Simulation summary

DFT-PBEsol gives the (001) surface of KAt (Fm-3m) (14.4 Å film) an ionization potential of 5.48 eV.

DFT-r2SCAN predicts that the (010) surface of Hg5Se3Te2 (Imm2) (11.1 Å film) has an ionization potential of 5.24 eV.

DFT (LDA) predicts that a (010)-oriented surface of N2OZr2 (C2/m) (8.5 Å thick) has an ionization potential of 5.00 eV.

HISS predicts that a sheet of Ga5InSe3Te3 (Cm) (layer count 2) (remark: doubtful) has an ionization potential of 5.79 eV.

DFT (LDA) predicts that a (110)-oriented surface of galena (lead sulfide) (8.3 Å thick) has an ionization potential of 4.84 eV. Experiment gives PbS (Fm-3m) an ionisation energy of 5 eV (photoemission threshold).

DFT-PBEsol predicts that a (100)-oriented surface of Mg2S5Zn3 (Imm2) (3.9 Å thick) has an ionization potential of 6.35 eV.

DFT-r2SCAN gives the (11-20) surface of KVSe2 (P63/mmc) (3.5 Å film) (remark: doubtful: the cells may differ in a second way, such as a distortion that only some of them made, so their differences needn't come from the stated change) an ionization potential of 3.84 eV.

DFT-HSE06 predicts that a (11-20)-oriented surface of ILaNiO6 (P312) (10.4 Å thick) has an ionization potential of 6.95 eV.

vdW-DF2 gives a (11-20)-oriented surface of CsRhSe2 (P-3m1) (11.6 Å thick) an ionization potential of 3.44 eV.

r2SCAN+SOC gives a (11-20)-oriented surface of KSbZn (P-6m2) (11.2 Å thick) an ionization potential of 3.78 eV.

r2SCAN+D4 predicts that a (010)-oriented surface of Cd3HgS3Se (Cm) (4.2 Å thick) has an ionization potential of 6.17 eV.

DFT (LDA) predicts that a (100)-oriented surface of Al2InNP2 (Imm2) (5.6 Å thick) has an ionization potential of 5.61 eV.

TASK gives a S dopant on a Te site (S_Te) in a sheet of Se4Te2Zr3 (with 16.7% sulfur) an ionization potential of 5.43 eV.

WC gives the (10-10) surface of K2HF (R-3m) (6.7 Å film) an ionization potential of 2.78 eV.

DFT-PBEsol gives a (11-20)-oriented surface of AlAsSeZn (R3m) (6.0 Å thick) an ionization potential of 5.56 eV.

DFT-r2SCAN predicts that a (101)-oriented surface of Cl4Cs2I2Te (I4/mmm) (18.8 Å thick) has an ionization potential of 5.94 eV.